Crystal; Theory; Remark; Rate per path of hopping in the easiest direction (25 °C) [s⁻¹]; Rate per path of hopping in the easiest direction (100 °C) [s⁻¹]
single tungsten adatom on Cu(111) whose surface layer is a quarter Ga; transition-state theory on RPBE with r²SCAN+rVV10's prefactor; "not checked against measurements; functionals disagree on its spin; the added element's arrangement is assumed"; 1e+10; 2.6e+10